## alpha-BiBr (space group C2/m)
r²SCAN+rVV10 results
ΔE<sub>f</sub>: -0.53 eV per atom

## CdHCl<sub>3</sub> (space group P2<sub>1</sub>)
r²SCAN+rVV10 results
ΔE<sub>f</sub>: -1.10 eV per atom

## LiCrTiO<sub>4</sub> (lithium chromium titanium oxide) (space group P4<sub>3</sub>22)
HSE06 hybrid DFT results
calculated min. direct gap: 3.87 eV

## ordered Sb<sub>2</sub>Se<sub>1.5</sub>S<sub>1.5</sub> (space group Pmc2<sub>1</sub>), scheme: MBD-FI, parts: chains
HSE06+TS (on r²SCAN+rVV10's structures) results
TS-corrected HSE06 chain–chain binding energy E<sub>bind</sub>: 412 meV/Å

## TbOs2 (space group P63/mmc)
r2SCAN meta-GGA results
remark: 4f moments left out
net magnetization: 0.00 μ_B/atom
measured: saturation moment per atom = 2.44 μB

## Cu<sub>8</sub>Al<sub>7</sub>RhO<sub>16</sub> (copper aluminum rhodium oxide) (space group R-3m), (01-12) slab
r2SCAN meta-GGA results
surface energy γ: 1.10 J/m2

## Si(CN<sub>2</sub>)<sub>2</sub> (space group Pn-3m), sodium at an interstitial site
the study of a defect (r²SCAN, against HSE06's band edges) results
ΔE<sub>f</sub> of the defect at midgap under optimal growth conditions for its formation: 0.60 eV
interstitial formation energy at mid-gap (elemental reference): -0.85 eV

## Ca<sub>2</sub>CrNbO<sub>6</sub> (calcium chromium niobium oxide) (space group P2<sub>1</sub>/c), (010) slab
DFT (PBEsol) results
surface energy γ: 1.43 J/m2